{"formula": "alpha-aluminum oxide", "case": "Zn_{Al}–Zr_{Al}, charge +1, spin 1/2, about C1 symmetry, nucleus: O with 3 Al at 1.86 to 2.02 Å, with the most spin", "xc": "HSE", "¹⁷O isotropic hyperfine coupling constant [MHz]": -47.5, "anisotropic part b of the ¹⁷O hyperfine interaction (A∥ = a_iso + 2b) [MHz]": -107, "¹⁷O NQCC [MHz]": -11.7, "asymmetry parameter of the electric-field-gradient (EFG) tensor": 0.29, "net unpaired spin inside the atomic Voronoi polyhedron [electrons]": 0.677, "s contribution to the site's PAW-sphere spin magnetisation [electrons]": 0.011}
{"formula": "m-hafnia", "case": "Ca_{Hf} defect, charge -1, spin 1/2, about C1 symmetry, nucleus: O with 2 Hf at 2.09 to 2.20 Å and 1 Ca at 2.28 Å, with the most spin", "xc": "HSE", "remark": "this charge is never the stable one", "¹⁷O isotropic hyperfine coupling constant [MHz]": -42.1, "anisotropic part b of the ¹⁷O hyperfine interaction (A∥ = a_iso + 2b) [MHz]": -124, "¹⁷O NQCC [MHz]": -15.1, "asymmetry parameter of the electric-field-gradient (EFG) tensor": 0.14, "net unpaired spin inside the atomic Voronoi polyhedron [electrons]": 0.843, "s contribution to the site's PAW-sphere spin magnetisation [electrons]": 0.011}
{"formula": "monoclinic zirconium dioxide", "sg": "P21/c, no. 14", "case": "Cl_{O}–Ta_{Zr}, charge -1, spin 1/2, on the O site with 3 Zr at a mean 2.09 Å, about C1 symmetry, nucleus: O with 3 Zr at 2.12 to 2.18 Å and 1 Ta at 2.19 Å, 2.19 Å from the atom with the most spin", "xc": "DD-PBE0 on HSE06 geometries", "remark": "this charge is never the stable one", "¹⁷O isotropic hyperfine coupling constant [MHz]": -2.04, "anisotropic part b of the ¹⁷O hyperfine interaction (A∥ = a_iso + 2b) [MHz]": -5.69, "¹⁷O NQCC [MHz]": -0.76, "net unpaired spin inside the atomic Voronoi polyhedron [electrons]": 0.055}